Computed values

| compound | symmetry | case | functional | remark | substitution energy E_sub [eV] |
|---|---|---|---|---|---|
| trirutile MgBi2O6 | - | cobalt-on-bismuth substitution, 1 of 8 replaced | HSE06 | - | 2.55 |
| V5RuGa2 | P-4m2 | iron-on-vanadium substitution (site 1 of 2), 1 of 20 replaced | vdW-DF2 | - | 0.22 |
| Pd3Tl2Se2 | R-3m | phosphorus-on-selenium substitution, 1 of 8 replaced | PET-MAD-S 1.6 (machine-learned potential) | - | 0.69 |
| Hf2Mo3Ge4 | P21/c | gallium-on-germanium substitution (next to 1 Ge, 3 Hf and 5 Mo), 1 of 16 replaced | PET-MAD-S 1.6 (machine-learned potential) | - | 0.03 |
| Ga4AlN2P3 | R3m | Si substituting for Ga (site 3 of 4), 1 in 12 | r2SCAN | - | 0.57 |
| Pb3O4 | P42/mbc | Al substituting for Pb (3-fold site), 1 in 12 | SevenNet-l3i5 (machine-learned potential) | - | -3.56 |
| stannite-type Cu2ZnSnSe4 | - | sodium-on-tin substitution, 1 of 4 replaced | HSE06 | doubtful: it includes the strain energy of another functional's geometry | 2.09 |
| ScCd3InO6 | R3m | Pb substituting for In, 1 in 4 | r²SCAN+rVV10 | - | 1.93 |
| Sc6Cu5Zn | Cmmm | tungsten-on-scandium substitution (next to 7 Cu, 6 Sc and 1 Zn), 1 of 18 replaced | r2SCAN | - | 2.40 |
| Rh7Ga | Fm-3m | cadmium-on-gallium substitution, 1 of 4 replaced | r²SCAN+D3(BJ)-ATM | - | 1.51 |
| hexagonal TaB2 | - | tellurium-on-boron substitution, 1 of 16 replaced | PET-OMat-S (machine-learned potential) | - | 10.16 |
| YSc2AlN4 | Cmmm | selenium-on-nitrogen substitution (next to 1 Al, 4 Sc and 1 Y), 1 of 16 replaced | r2SCAN | - | 2.88 |
| AgGaTe2 | I-42d | tantalum-on-silver substitution, 1 of 8 replaced | MACE-MPA-0+D3(BJ) (machine-learned potential) | - | 2.74 |
| Ga4AlP2As3 | Imm2 | bismuth-on-arsenic substitution (site 2 of 3), 1 of 15 replaced | PBEsol | - | 1.44 |
| GaAl3B2As6 | P3m1 | silicon-on-arsenic substitution (site 3 of 6), 1 of 24 replaced | HSE06 | doubtful: it includes the strain energy of another functional's geometry | 2.37 |
| SnGe2Si7 | Imm2 | cobalt-on-silicon substitution (site 4 of 7), 1 of 35 replaced | r²SCAN+rVV10 | - | 1.71 |